First-principles data

At the r2SCAN ΔSCF level, a Ti atom (bonded to 4 N at 1.98 to 2.13 Å; 3.5 Å from the defect's centre; in the electrode's outer plane) at Al on N's site (2.6 Å into the amorphous HfO2 from the electrode's outer plane) in a stack of TiN(001)/amorphous HfO₂/TiN(001) (remark: atoms' shifts narrowly missed their lab check; one small model of the interface; the stack has a lower, rebuilt form; includes a wider rearrangement of the stack; atoms move off their sites) shows a Ti 2p BE shift vs. the same atom without the defect of -0.70 eV.